Calculated properties

Crystal & Symmetry & System & Method & Remark & Result \\
\hline
Au7Co & I4/mmm, No. 139 & - & PET-OMat-S (machine-learned potential) & not the ground state & bulk modulus B 134 GPa \\
MoTiN2 & P63/mmc, No. 194 & - & vdW-DF-cx & - & calculated VBM–CBM gap 0.00 eV \\
Pb7S5Se2 & R-3m, No. 166 & - & PET-OMat-S (machine-learned potential) & - & E_form -0.55 eV atom⁻¹ \\
Ca3BaS4 & P4/mmm, No. 123 & - & DFT (LDA) & doubtful & hole effective mass (harmonic mean over directions) 0.624 m_0 \\
AlPtMo & Cmmm, No. 65 & - & SevenNet-l3i5 (machine-learned potential) & doubtful: it relaxed to a cell whose proportions differ from the given one's by over 8%; without LO-TO splitting & highest-frequency Γ mode without LO–TO splitting 345 cm^-1 \\
Ba4Te3S & Pm-3m, No. 221 & - & DFT (PBEsol) & - & V/N 39.7 Å^3/atom \\
CH4N2O & P21212 & at 2 GPa & HSE06+D3(BJ) & without LO-TO splitting & highest-frequency Γ mode without LO–TO splitting 3651 cm^-1 \\
Lu2Br5 & P21/m, No. 11 & uniaxially strained by -1.5% along [010] & HSE06+D3(BJ) & - & energy difference ΔE with respect to the unstrained lattice 1.223 meV/atom; tension-positive uniaxial stress -1.008 GPa \\
Ga5RuU & P4/mmm, No. 123 & - & DFT (LDA) & not the ground state & N(E) within ~0.2 eV of EF 0.915 states/eV per atom; spin polarization near the Fermi level -1.92 %; largest single-site spin moment (m_max) 1.086 μB \\
Sn3TiS8 & P3m1, No. 156 & - & DFT (LDA) & - & calculated VBM–CBM gap 0.50 eV \\
CsO2Cl & Cmcm, No. 63 & (100) in-plane biaxial strain of +3% & hybrid DFT (HSE06) & - & V/N 25.0 Å^3/atom \\
Al3IrFe2 & P4/mmm, No. 123 & - & DFT (r2SCAN) & - & total magnetic moment per atom 0.22 μB per atom \\